We ran PET-OMAD-S (machine-learned potential) on ordered Sc0.75Ga0.25N (Cmmm) and found that its incompressibility is 200 GPa.

We ran PET-OMAD-S (machine-learned potential) on Al3Ga3P4As2 (P3m1) and found that its incompressibility is 76 GPa.

We ran PET-OMAD-S (machine-learned potential) on Hf3TiC4 (Pm-3m) and found that its incompressibility is 235 GPa.

We ran PBEsol on K3CuAg2C6 (C2/m) (remark: doubtful: it relaxed to a cell whose proportions differ from the given one's by over 8%) and found that its incompressibility is 34 GPa.